DFT results

Si dangling bond with back-bonds to two Si and one Ge near the interface between SiO2 and Si0.5Ge0.5(001) pseudomorphic to Si, 0.8 Å into the Si0.5Ge0.5 from interface 2, total charge 0, reaction: Si• + HF → Si-F + H by r2SCAN+rVV10 (remark: one path at one site in one model; not checked against measurements) => reaction energy referenced to isolated reactants, with the products fully separated 0.25 eV
a Si dangling bond (backed by three O) near the interface of SiO2 on Si(001) (model 4), 3.3 Å into the amorphous SiO2 from interface 1, total charge 0, reaction: Si• + HF → Si-F + H by r2SCAN+rVV10 (remark: one path at one site in one model; not checked against measurements) => reaction energy referenced to isolated reactants, with the products fully separated -1.11 eV
a Si dangling bond (backed by two Si and one O) near the interface of HfSiO4 on Si(001), 0.7 Å into the Si from interface 1, the upper (001) face of Si against HfSiO4, total charge 0, reaction: Si• + HF → Si-F + H by HSE06 hybrid DFT (remark: one path at one site in one model; not checked against measurements) => reaction energy referenced to isolated reactants, with the products fully separated -0.08 eV
germanium dangling bond with two Si back-bonds and one Ge back-bond near the SiO2/Si0.75Ge0.25(001) interface, Si0.75Ge0.25 relaxed, 0.9 Å into the Si0.75Ge0.25 from interface 1, total charge 0, reaction: Ge• + HF → Ge-F + H by r2SCAN meta-GGA (remark: one path at one site in one model; not checked against measurements) => reaction energy referenced to isolated reactants, with the products fully separated 0.98 eV